When a vacancy of As in zinc-blende AlAs in F-43m (in its lowest form at each charge) is calculated with HSE06 (remark: it may have changed its form; not checked against measurements), the change in defect formation energy at -1% strain under uniaxial stress along [110] for charge state +1, most favorable orientation, Fermi level at the VBM is 12 meV.